crystal  case  theory  remark  result
Ruddlesden-Popper phase Sr2HfO4  fully relaxed, space group P42/ncm  r2SCAN+rVV10  not checked against measurements  effective coordination number of Hf 6; largest displacement of Hf from its ideal site 0.00 Å; largest displacement of O from its ideal site 0.38 Å
Hf-doped anatase TiO2 (1 Hf replacing Ti per 8 f.u.)  (001) epitaxial film at a biaxial misfit strain of -2%, P-4 phase  r2SCAN+rVV10  not checked against measurements  effective coordination number of Hf 5.9; largest displacement of Hf from its ideal site 0.00 Å; largest displacement of O from its ideal site 0.18 Å
polar orthorhombic (Pca21) HfO2  (101) film, +3% epitaxial strain  r2SCAN+rVV10  -  effective coordination number of Hf 6.6; mean bond length of Hf 2.144 Å; effective coordination number of O 3.4; mean bond length of O 2.145 Å
Pbcn Hf0.5Zr0.5O2  lattice-matched to the polar phase's (001) plane under -1% biaxial strain, own minimum-energy orientation, cation disorder from a single Hf16Zr16O64 SQS  r2SCAN+rVV10  -  effective coordination number of Hf 5.8; mean bond length of Hf 2.084 Å; effective coordination number of Zr 5.8; mean bond length of Zr 2.097 Å; effective coordination number of O 2.9; mean bond length of O 2.090 Å
Ruddlesden-Popper phase Ba2HfO4  fully relaxed, space group I4/mmm  r2SCAN+rVV10  not checked against measurements  effective coordination number of Hf 6; largest displacement of Hf from its ideal site 0.00 Å; largest displacement of O from its ideal site 0.02 Å
perovskite SrHfO3 with 1 Hf replaced by Si in a supercell of 8 formula units  fully relaxed, space group R-3  r2SCAN+rVV10  not checked against measurements  effective coordination number of Hf 5.9; largest displacement of Hf from its ideal site 0.00 Å; mean bond length of Si 1.867 Å; shortest bond of Si 1.867 Å; effective coordination number of Si 6; largest displacement of Si from its ideal site 0.00 Å
t-phase Hf0.75Zr0.25O2 (space group P42/nmc)  zero stress, one Hf24Zr8O64 special quasirandom structure (SQS)  r2SCAN+rVV10  -  effective coordination number of Hf 6.6; mean bond length of Hf 2.140 Å; effective coordination number of Zr 6.7; mean bond length of Zr 2.152 Å; effective coordination number of O 3.3; mean bond length of O 2.143 Å
perovskite CaTiO3 with 6 Ti replaced by Hf in a supercell of 8 formula units  one SQS realization, zero-stress geometry, s.g. P1  r2SCAN+rVV10  not checked against measurements  effective coordination number of Hf 6; largest displacement of Hf from its ideal site 0.02 Å; mean bond length of Ti 1.956 Å; shortest bond of Ti 1.844 Å; effective coordination number of Ti 5.4; largest displacement of Ti from its ideal site 0.14 Å
perovskite BaTiO3 with 3 Ti replaced by Hf in a supercell of 8 formula units  one quasirandom arrangement, vanishing stress tensor, sp. gr. Cm  r2SCAN+rVV10  not checked against measurements  effective coordination number of Hf 6; largest displacement of Hf from its ideal site 0.05 Å; mean bond length of Ti 1.939 Å; shortest bond of Ti 1.843 Å; effective coordination number of Ti 4.9; largest displacement of Ti from its ideal site 0.21 Å
tetragonal (P42/nmc) Hf0.5Zr0.5O2 with S on 3.12% of the anion sites  stress-free, one quasi-random Hf16Zr16O62S2 cell  r2SCAN+rVV10  the tetragonal cell is distorted, and is tetragonal only on average  effective coordination number of Hf 6.3; mean bond length of Hf 2.128 Å; effective coordination number of Zr 6.2; mean bond length of Zr 2.147 Å; effective coordination number of O 3.2; mean bond length of O 2.135 Å
O-deficient orthorhombic Pca2_1 Hf0.75Zr0.25O2 with uncompensated vacancies on 4.69% of the O sites  zero stress, one Hf24Zr8O61 special quasirandom structure (SQS)  r2SCAN+rVV10  -  effective coordination number of Hf 6.6; mean bond length of Hf 2.128 Å; effective coordination number of Zr 5.9; mean bond length of Zr 2.144 Å; effective coordination number of O 3.4; mean bond length of O 2.130 Å
perovskite-phase SrHfO3 with 1 scandium and 1 tantalum co-substituted for hafnium in every 8 formula units  minimum-energy configuration among those examined, no residual stress, sp. gr. P-1  r2SCAN+rVV10  not checked against measurements  effective coordination number of Hf 6; largest displacement of Hf from its ideal site 0.00 Å; mean bond length of Ta 1.994 Å; shortest bond of Ta 1.968 Å; effective coordination number of Ta 6; largest displacement of Ta from its ideal site 0.00 Å
antipolar o-HfO2 (Pbca) with uncompensated V_O on 6.25% of O sites  Hf32O60 supercell, cell shape and volume relaxed to zero stress  r2SCAN+rVV10  -  effective coordination number of Hf 6.4; mean bond length of Hf 2.127 Å; effective coordination number of O 3.4; mean bond length of O 2.126 Å
N-doped monoclinic HfO2 (P21/c) with N on 3.12% of anion sites and charge-compensating vacancies on 1.56% of O sites  Hf32O61N2 supercell, cell shape and volume relaxed to zero stress  r2SCAN+rVV10  -  effective coordination number of Hf 6.7; mean bond length of Hf 2.126 Å; effective coordination number of N 3.8; mean bond length of N 2.124 Å; effective coordination number of O 3.4; mean bond length of O 2.127 Å
perovskite SrTiO3 with 1 Ti replaced by Hf in a supercell of 4 formula units  fully strained epitaxial (001) film on SrVO3, P4 phase  r2SCAN+rVV10  not checked against measurements; for one orientation of the dopants  effective coordination number of Hf 5.9; largest displacement of Hf from its ideal site 0.04 Å; mean bond length of Ti 1.924 Å; shortest bond of Ti 1.845 Å; effective coordination number of Ti 5.6; largest displacement of Ti from its ideal site 0.17 Å
polar orthorhombic (Pca21) Hf0.5Zr0.5O2 with uncompensated vacancies on 1.56% of the O sites  (001) film at -2% biaxial strain, one quasi-random Hf16Zr16O63 cell  r2SCAN+rVV10  -  effective coordination number of Hf 6.8; mean bond length of Hf 2.117 Å; effective coordination number of Zr 6.5; mean bond length of Zr 2.126 Å; effective coordination number of O 3.4; mean bond length of O 2.119 Å
O-deficient orthorhombic Pca2_1 Hf0.75Zr0.25O2 with uncompensated vacancies on 3.12% of the O sites  zero stress, one Hf24Zr8O62 special quasirandom structure (SQS)  r2SCAN+rVV10  -  effective coordination number of Hf 6.7; mean bond length of Hf 2.129 Å; effective coordination number of Zr 6.2; mean bond length of Zr 2.142 Å; effective coordination number of O 3.4; mean bond length of O 2.131 Å
perovskite SrHfO3 with 2 Ta substituting for Hf and 1 Sr vacancy per 8 formula units  most favorable arrangement found, P1 symmetry, no external stress  r2SCAN+rVV10  not checked against measurements  effective coordination number of Hf 6; largest displacement of Hf from its ideal site 0.06 Å; mean bond length of Ta 1.990 Å; shortest bond of Ta 1.954 Å; effective coordination number of Ta 6; largest displacement of Ta from its ideal site 0.03 Å
a (100) superlattice of rutile TiO2 and HfO2  2 and 1 cation planes in turn, stress-free, space group Pnn2  r2SCAN+rVV10  not checked against measurements; the rutile cell can't hold a distortion that may lower it  effective coordination number of Hf 6; largest displacement of Hf from its ideal site 0.01 Å; largest displacement of O from its ideal site 0.08 Å
perovskite SrTiO3 with 1 Ti replaced by Hf in a supercell of 4 formula units  epitaxial (001) film, +2% in-plane biaxial strain, P1 symmetry  r2SCAN+rVV10  not checked against measurements; for one orientation of the dopants  effective coordination number of Hf 6; largest displacement of Hf from its ideal site 0.07 Å; mean bond length of Ti 1.944 Å; shortest bond of Ti 1.862 Å; effective coordination number of Ti 5.4; largest displacement of Ti from its ideal site 0.20 Å
SrHfO3 perovskite containing 1 strontium vacancy and 1 oxygen vacancy per 8 formula units  configuration: lowest-energy found, stress: none, space group: Pm  r2SCAN+rVV10  not checked against measurements  effective coordination number of Hf 5.7; largest displacement of Hf from its ideal site 0.19 Å; largest displacement of O from its ideal site 0.62 Å
Ca/Hf co-substituted wurtzite Al0.75Sc0.25N with cation-site fractions of 2.08% Ca and 2.08% Hf  zero stress, one Al34Sc12HfCaN48 special quasirandom structure (SQS)  r2SCAN+rVV10  -  effective coordination number of Hf 4.0; mean bond length of Hf 2.055 Å; effective coordination number of N 3.8; mean bond length of N 1.936 Å
N-doped tetragonal (P42/nmc) HfO2 with N on 6.25% of anion sites and charge-compensating O vacancies on 3.12% of O sites  Hf32O58N4 supercell, cell shape and volume relaxed to zero stress  r2SCAN+rVV10  the tetragonal cell is distorted, and is tetragonal only on average  effective coordination number of Hf 6.7; mean bond length of Hf 2.143 Å; effective coordination number of O 3.5; mean bond length of O 2.143 Å; effective coordination number of N 3.9; mean bond length of N 2.165 Å
rutile (001) TiO2/HfO2 SL  3/3 cation-plane sequence, zero-stress Pm cell  r2SCAN+rVV10  not checked against measurements; functionals give different space groups  effective coordination number of Hf 6; largest displacement of Hf from its ideal site 0.08 Å; largest displacement of O from its ideal site 0.13 Å